Calculated properties

| Compound | Case | Method | Electronic work function (eWF) [eV] |
|---|---|---|---|
| bare Cu(111) slab | inhibitor layer of butylphosphonic acid (bound by BuPO3H2 → PC4H10O3* + ½ H2), 1.48 nm² supercell, coverage of 0.7 molecules/nm² | r2SCAN+rVV10 | 4.42 |